With r²SCAN+rVV10, we obtain for the reaction Co(CO)3(NO) → Co(CO)3* + NO* on bare TiN(100) (1.16 nm² cell) (remark: not checked against measurements) an annealed-surface reaction energy, separated reactants to adsorbed products of -2.93 eV.